Compound, Case, Theory, Remark, d_min(Mo_mol–Mo_surf) [angstrom]
bare Mo(110), "tricarbonyl(cycloheptatriene)molybdenum adsorbed on a full inhibitor layer of (dimethylamino)trimethylsilane (bound by SiMe3(NMe2) → SiC5H14N* + ½ H2; 2.0 per nm²), less one molecule per cell,, 1.54 nm² cell", r²SCAN+rVV10, the adsorbed molecule has taken so much charge that it has all but reacted, 2.61